Calculated properties

formula  case  theory  remark  principal ²⁷Al hyperfine coupling of smallest magnitude [MHz]  intermediate-magnitude principal component of A(²⁷Al) [MHz]  aluminum-27 A-tensor principal value with the largest magnitude [MHz]
wurtzite AlN  Hf–Ca complex (Hf(Al)–Ca(Al)), charge -1, spin 1/2, about C1 symmetry, nucleus: Al with 4 N at 1.80 to 1.91 Å, 5.44 Å from the atom with the most spin  HSE06  the isotropic part lacks core polarization  28.2  28.3  31.9